First-principles data

Compound; Space group; Case; Method; Remark; Average carrier speed at the Fermi level [×10⁵ m/s]
triclinic CsHg; P-1, #2; r²SCAN geometry, a < b < c setting; r2SCAN + SOC; -; 2.73
C15 TaV2; Fd-3m; r2SCAN structure; HSE06 hybrid DFT; -; 2.51
titanium tin carbide MAX phase; -; cell and coordinates from the r²SCAN meta-GGA; r2SCAN + SOC; -; 5.68
LaRu2Ge2; I4/mmm; r2SCAN structure; r2SCAN meta-GGA; -; 5.75
orthorhombic lutetium monosilicide; Cmcm, #63; structure optimized with r2SCAN, axes chosen so that b > a > c; GGA-PBEsol; -; 5.45
Hf2Ag; I4/mmm; r2SCAN structure; r2SCAN + SOC; -; 5.46
cubic LuRu; Pm-3m, #221; cell and coordinates from the r²SCAN meta-GGA; LAK; -; 7.98
orthorhombic LaOs2B2; Fddd, #70; r²SCAN geometry, a < b < c setting; r2SCAN + SOC; -; 3.94
hexagonal Y5Ir3; P63/mcm, #193; cell and coordinates from the r²SCAN meta-GGA; GGA-PBEsol; the structure isn't fully relaxed; 2.88
La3In4Ge; I4/mcm; r2SCAN structure; r2SCAN + SOC; -; 2.93
ScNiGe; Pnma; r2SCAN structure, axes b < a < c; r2SCAN + SOC; -; 4.28
fcc lanthanum; -; cell and coordinates from the r²SCAN meta-GGA; HSE06 hybrid DFT; "the structure isn't fully relaxed; the lattice has imaginary phonons at 295 K in one or more functionals"; 5.42